Relaxed structures from a DFT study of Ti on Si's site in GeSi3 (P-4m2)

They can include metastable forms and reference structures, such as a clean host or a free molecule. Learned potentials proposed many of the starting structures, and made any amorphous part.

A periodic cell (Ge12Si35Ti), relaxed in DD-RSH-CAM:
48
Lattice="-3.8855 -7.7711 -5.4926 3.8855 -7.7711 5.4926 -7.7711 3.8855 5.4926" pbc="T T T"
Si -5.93 -5.848 -2.672
Si -1.949 -11.658 -1.443
Si -5.837 -7.804 -1.38
Si -1.905 -7.801 -1.383
Si -5.833 -3.887 -1.385
Si -1.906 -3.882 -1.383
Ge -3.868 -7.783 -0.001
Ge -7.763 -3.89 0.024
Ge -3.865 -3.893 -0.003
Ti 0.009 -13.629 1.392
Si 0.002 -9.755 1.413
Si -3.875 -9.73 1.394
Si -7.752 -5.846 1.404
Si -3.854 -5.835 1.389
Si 0.019 -5.848 1.406
Si -3.856 -1.958 1.405
Si -7.721 -1.947 1.414
Si 0.022 -1.94 1.415
Si -5.817 -9.73 2.733
Si -1.943 -9.737 2.749
Si -9.695 -5.823 2.738
Si -5.791 -5.824 2.723
Si -1.922 -5.842 2.747
Si -1.922 -1.95 2.749
Si -9.588 -1.953 2.819
Si -5.787 -1.957 2.75
Si -5.784 -11.689 4.046
Si -5.785 -7.77 4.041
Si 1.929 -7.817 4.048
Si -1.925 -7.792 4.077
Si -5.811 -3.901 4.084
Si -1.924 -3.897 4.079
Si -5.813 -0.014 4.082
Ge -7.751 -7.716 5.395
Ge -3.868 -7.792 5.486
Ge 0.016 -7.797 5.489
Ge -7.743 -3.912 5.514
Ge -3.869 -3.905 5.489
Ge 0.016 -3.902 5.489
Ge -7.742 -0.009 5.514
Ge -3.889 -0.029 5.517
Si -3.89 -5.851 6.881
Si -0.017 -5.853 6.879
Si -3.884 -1.974 6.902
Si -5.827 -5.872 8.217
Si -1.944 -5.858 8.214
Si -5.821 -1.967 8.24
Ge -3.871 -3.988 10.877

A periodic cell (Ge12Si35Ti, charge -2, net moment 2 μB), relaxed in DD-RSH-CAM:
48
Lattice="-3.8855 -7.7711 -5.4926 3.8855 -7.7711 5.4926 -7.7711 3.8855 5.4926" pbc="T T T"
Si -5.929 -5.855 -2.664
Si -1.934 -11.639 -1.454
Si -5.856 -7.796 -1.375
Si -1.868 -7.791 -1.367
Si -5.87 -3.91 -1.374
Si -1.866 -3.882 -1.362
Ge -3.852 -11.687 0.005
Ge -3.862 -7.788 -0.012
Ge -7.787 -3.869 0.045
Ge -3.86 -3.889 -0.027
Ge 0.037 -7.819 0.063
Ge 0.039 -3.884 0.066
Ti 0.044 -13.641 1.445
Si -0.011 -9.796 1.375
Si -3.879 -9.732 1.398
Si 0.037 -5.855 1.411
Si -7.756 -5.844 1.408
Si -3.839 -5.826 1.373
Si -3.83 -1.974 1.411
Si 0.036 -1.915 1.385
Si -7.723 -1.947 1.469
Si 1.911 -9.788 2.71
Si -9.706 -5.807 2.74
Si -5.774 -5.829 2.707
Si -1.939 -9.755 2.752
Si -5.816 -9.741 2.751
Si -1.913 -5.854 2.752
Si 1.942 -5.87 2.783
Si -5.763 -1.956 2.752
Si -1.892 -1.949 2.751
Si -9.562 -1.943 2.875
Si -5.808 -11.718 4.045
Si 1.944 -7.869 4.032
Si -5.81 -7.758 4.037
Si -1.929 -7.808 4.089
Si -5.817 -3.91 4.083
Si -1.913 -3.9 4.083
Si -5.815 -0.014 4.094
Ge -7.764 -7.771 5.392
Ge -3.886 -7.814 5.494
Ge 0.036 -7.814 5.485
Ge -3.871 -3.913 5.493
Ge -3.887 -0.054 5.54
Si -3.906 -5.867 6.886
Si -0.006 -5.877 6.893
Si -3.898 -1.991 6.93
Si -1.941 -5.87 8.194
Ge -3.888 -3.958 10.873
